{"formula": "substitutional niobium on the tungsten sublattice of a suspended 2H-WS2 monolayer at 2% compressive biaxial strain", "xc": "r²SCAN+rVV10", "remark": "depends on the cell's size; a carrier spreads over the cell; not checked against measurements", "formation energy when neutral (from bcc Nb and bcc W) [eV]": -0.44}